With EAM (force field), we obtain for Co2Ni3Pd2 [C2/m] (remark: without LO-TO splitting) a highest zone-center phonon of 256 cm⁻¹. With SevenNet-0 (machine-learned potential), we obtain for Ag2Ni5Sn [I4/mmm] an elastic constant C44 of 59.55 GPa, a Poisson's ratio (Hill average) of 0.369, a longitudinal speed of sound in a polycrystal of 4.402 km/s, a transverse speed of sound in a polycrystal of 2.004 km/s and an elastic Debye temperature of 281.6 K. Calculations on Ga2MgRh4V [P4/mmm] with BEEF-vdW yield a magnetic moment of 0.11 μB per atom. Calculations on IrMo3N [Pm-3m] with HSE06 yield a theoretical band gap of 0.00 eV. With PBEsol, we obtain for Ir5Sc4Y [P4/mmm] an elastic constant C44 of 81.00 GPa, a Poisson's ratio (Hill average) of 0.294, a longitudinal speed of sound in a polycrystal of 4.847 km/s, a transverse speed of sound in a polycrystal of 2.616 km/s and an elastic Debye temperature of 339.4 K. Calculations on WPt2Co [Cmcm] (at 4 GPa) with PBEsol yield a magnetic moment of 0.10 μB per atom. Calculations on CaCd3O4 [Cmmm] with HSE06 yield a longest distance from Cd to its first shell of neighbours of 2.376 Å. Calculations on Ca2Co2N3 [C2/m] (at 20 GPa) with HSE06 (remark: doubtful: a missing or small moment may come from starting with too little spin, or none) yield a magnetic moment of 0.00 μB per atom. With rVV10, we obtain for C14H12Cl6Si2 [P-1] (+0.5% (001) biaxial strain) an energy relative to the unstrained cell of -0.142 meV/atom and a mean in-plane stress, positive in tension of 0.072 GPa. Calculations on Pd4W [I4/m] (at the lattice parameters of WNi4) with r2SCAN yield a density of states within about 0.2 eV of the Fermi level of 0.536 states/eV per atom. Calculations on GaIn4N4Sb [R3m] (at the lattice parameters of In4AlN4Sb) with rev-vdW-DF2 yield a density of states within about 0.2 eV of the Fermi level of 0.142 states/eV per atom. Calculations on Al8Cu [I4/mmm] with r2SCAN+rVV10 yield a volume of 15.3 Å³ per atom.